Simulation summary

At the HSE level, NbSi5C4Ge2 in P3m1 shows a DOS near EF (about ±0.4 eV) of 0.239 states/eV per atom. According to HSE, Cs2BiF6 in P-3m1 (remark: doubtful: the average over energy may be far from the value at the Fermi level itself, and can even change the other way) has a DOS near EF (about ±0.4 eV) of 0.300 states/eV per atom. At the r²SCAN level, paramontroseite VO2 in Pnma (+2% biaxial strain in the (001) plane) shows a DOS near EF (about ±0.4 eV) of 0.451 states/eV per atom, a spin polarization around the Fermi energy of 99.97 %, a maximum spin magnetic moment on a single atom of 0.938 Bohr magnetons, an energy relative to the unstrained structure of 5.081 meV/atom and an average in-plane stress (tensile positive) of 3.969 GPa. According to LDA (VWN), gold (Au) has a DOS near EF (about ±0.4 eV) of 0.327 states/eV per atom. According to HSE12+SOC, Hf2Nb2Zn in I4/mmm has a DOS near EF (about ±0.4 eV) of 0.741 states/eV per atom. According to SOGGA11, Co5NiPt3 in P31m, no. 157 has a DOS near EF (about ±0.4 eV) of 1.173 states/eV per atom, a spin polarization around the Fermi energy of -62.98 %, a maximum spin magnetic moment on a single atom of 1.824 Bohr magnetons and an energy relative to the composition-weighted average of Ni2Pt and Co2Pt in their P-3m1 forms of -2.069 meV/atom. At the BEEF-vdW level, FeIr3 in P4/mmm (+0.75% biaxial strain in the (001) plane) shows a DOS near EF (about ±0.4 eV) of 1.118 states/eV per atom, a maximum spin magnetic moment on a single atom of 2.743 Bohr magnetons, an energy relative to the unstrained structure of 2.113 meV/atom and an average in-plane stress (tensile positive) of 3.158 GPa. According to r²SCAN, Ti3TaO7 in C222_1, no. 20 has a DOS near EF (about ±0.4 eV) of 0.442 states/eV per atom, a spin polarization around the Fermi energy of 80.85 % and a maximum spin magnetic moment on a single atom of 0.703 Bohr magnetons. According to r2SCAN+rVV10+SOC, Sn5ZnS3Se3 in R3, no. 146 (fixed Cd5ZnS3Se3 cell) has a DOS near EF (about ±0.4 eV) of 0.337 states/eV per atom. According to HSE, CaMg2Zn3 in P4/mmm has a DOS near EF (about ±0.4 eV) of 0.333 states/eV per atom. According to BEEF-vdW, PtSn in P2_13, no. 198 has a DOS near EF (about ±0.4 eV) of 0.415 states/eV per atom. At the HSE06+D3(BJ) level, SnMo3S2Se6 in P3m1, no. 156 shows a DOS near EF (about ±0.4 eV) of 0.145 states/eV per atom. According to DFT-LDA, YSc3Al4Si4 in Cm, no. 8 has a DOS near EF (about ±0.4 eV) of 0.349 states/eV per atom. According to HSE, HfTiMoCu in Imm2, no. 44 has a DOS near EF (about ±0.4 eV) of 0.588 states/eV per atom. According to r²SCAN, TiRhSi in Pnma, no. 62 has a DOS near EF (about ±0.4 eV) of 0.693 states/eV per atom, a Voigt–Reuss–Hill shear modulus of 99.24 GPa, a Young's modulus (Voigt–Reuss–Hill average) of 255.9 GPa, a Poisson's ratio (Voigt–Reuss–Hill average) of 0.289, a longitudinal wave velocity of the polycrystalline aggregate of 6.965 km/s and a polycrystalline transverse sound velocity of 3.793 km/s. At the GGA-PBEsol level, CaZnGe in Cmcm, no. 63 shows a DOS near EF (about ±0.4 eV) of 0.244 states/eV per atom and a Γ-point frequency of the computational cell's topmost phonon branch of 239.5 cm^-1. At the r2SCAN+SOC level, BaZn2AlGe in Fmm2, no. 42 shows a DOS near EF (about ±0.4 eV) of 0.302 states/eV per atom. At the r²SCAN level, Pt4Al7Sn in P-43m (remark: doubtful) shows a DOS near EF (about ±0.4 eV) of 0.358 states/eV per atom. According to DFT-LDA, TiTaGe2As2 in P4mm, no. 99 has a DOS near EF (about ±0.4 eV) of 0.281 states/eV per atom. At the r²SCAN level, TaTi2Mo9 in Immm shows a DOS near EF (about ±0.4 eV) of 0.677 states/eV per atom, a Γ-point frequency of the computational cell's topmost phonon branch of 295.9 cm^-1 and an energy relative to the composition-weighted average of TaMo3 and TiMo3 in their Fm-3m forms of -3.366 meV/atom. According to GGA-PBEsol, PtAu2Hg in Cmm2, no. 35 has a DOS near EF (about ±0.4 eV) of 0.329 states/eV per atom and a Γ-point frequency of the computational cell's topmost phonon branch of 155.5 cm^-1. According to GGA-PBEsol, Sr4Au4BiSb3 in P-43m, no. 215 has a DOS near EF (about ±0.4 eV) of 0.121 states/eV per atom. According to WC, HfGe in Fm-3m, no. 225 has a DOS near EF (about ±0.4 eV) of 0.275 states/eV per atom. According to BEEF-vdW, HfZr2N3 in P-6m2, no. 187 has a DOS near EF (about ±0.4 eV) of 0.275 states/eV per atom.